1. Al3 As2 P1 in No. 156, -1.2% biaxial strain in the (0001) plane: DFT-HSE06 calculated band gap 2.0 eV
2. C5 Ge1 Si6 in No. 156: AM05 (remark: doubtful: it includes the strain energy of another functional's geometry) formation energy 0.0 eV per atom